Simulation summary

Sr3SnS [Pnma] by GGA-PBE → mass per unit volume 4.01 g/cc, formation energy with respect to competing phases 113 meV per atom, E_coh per atom 3.34 eV atom⁻¹, density of states at the Fermi energy 0.05 per eV per atom
Mg(OH)2·H2O [C2] by r²SCAN+D3 → mass per unit volume 2.11 g/cc